DFT results

Mg3CdTe4 (P-43m), Sn on Cd's site, an ordered alloy | r2SCAN+rVV10 | d<sub>min</sub>(Sn–Te), q = +2: 2.79 Å | off-center distance of the Sn dopant, charge state +2: 0.01 Å